Computed values

Mg3WO6 (R-3), C on O's site, site 18f at 0.02 0.19 0.89, in the growth that favours it most | r2SCAN with HSE06 band edges (remark: further charges may be stable) | defect formation energy ΔHD,q (q = -2, EF = EV) 11.88 eV
Fe5B2P (I4/mcm), neutral Fe vacancy, site 4c at 0 0 0, Fe-rich | r²SCAN | ΔEf 1.18 eV
La2Bi(110) (I4/mmm, No. 139), top layer half a layer of La, then LaBi | r2SCAN+rVV10 | surface energy γ 0.93 J/m^2
TbSF (P4/nmm, No. 129), Mg_Tb defect | r2SCAN with HSE06 band edges (remark: further charges may be stable) | FWHM at 300 K of the luminescence from electron capture by a centre of charge 0 0.49 eV
Ba3Ca2Si2N6 (C2/c), Si vacancy | r2SCAN with HSE06 band edges | FWHM at 300 K of the luminescence from hole capture by a centre of charge +1 0.44 eV
Li2Ti6O13 (C2/m, No. 12), V_O defect, Wyck. 4i, x/a = 0.16, y/b = 0, z/c = 0.9 | r2SCAN with HSE06 band edges (remark: further charges may be stable) | no-phonon line energy for hole trapping by the defect in charge state +1 3.72 eV | structural relaxation energy after a defect of charge +1 captures a hole 0.97 eV | mean phonon energy Eph for capture of a hole by the +1 charge state 83 meV | Huang–Rhys factor (lower bound) for hole capture in the +1 charge state 11.7 | classical barrier for nonradiative hole capture in charge state +1 1.95 eV | Eem (radiative h⁺ capture, initial charge +1) 2.75 eV
Rb7Au5O2(001) (Immm, No. 71), top layer Au, then 2 Rb, from the bulk band edges | r²SCAN | ionization potential (IP) 3.25 eV
Ba3TiS5 (I4/mcm, No. 140), Cl_S defect, 4c site (0, 0, 0) | r2SCAN+rVV10 with HSE06 band edges | trap level Et − Ev (0/+) 2.11 eV | trap depth Ec − Et (0/+) 0.10 eV
La2Fe2S5(010) (Cmc2_1, No. 36), top layer FeS2, then S, from the bulk band edges | HSE06 | conduction band minimum below the vacuum level 3.96 eV
CsCuS4 (P2_12_12_1, No. 19), P_S defect, Wyck. 4a, frac. coords. 0.15 0.36 0.85 | r2SCAN+rVV10 with HSE06 band edges | FWHM at 300 K of the luminescence from hole capture by a centre of charge -1 0.31 eV
Sr(OH)2 (Pnma, No. 62), Na_Sr defect | r2SCAN with HSE06 band edges (remark: further charges may be stable) | FWHM at 300 K of the luminescence from electron capture by a centre of charge 0 1.03 eV
ZnO, nearest-neighbor Sn_Zn–Li_Zn pair | HSE06 | spin magnetic moment in the +1 charge state 0 Bohr magnetons
SrPdGe2Si(101) (I4mm, No. 107), top layer half a layer of Sr, then Ge | r²SCAN | E_vac − EF 2.71 eV
Sr3IrO6(10-1) (P2_1/c, No. 14), top layer O, then O | r²SCAN | outward relaxation of surface O atoms relative to the slab center -0.16 Å
WMo3Se8 (P-6m2), (0001) surface, ending in Se over W, from the bulk band edges | HSE06 | ionization potential (IP) 5.28 eV
Cd2(SO4)(OH)2 (C2/c, No. 15), Li_Cd defect | r2SCAN with HSE06 band edges (remark: further charges may be stable) | ZPL (e⁻ capture at q = 0) 2.96 eV | reorganisation energy λ for electron capture by a centre of charge 0 1.62 eV | avg. phonon energy (e⁻ capture at q = 0) 84 meV | classical barrier for nonradiative electron capture in the 0 charge state 0.28 eV | peak photon energy emitted if electron capture by the 0 charge state is radiative 1.34 eV | FWHM at 300 K of the luminescence from electron capture by a centre of charge 0 0.90 eV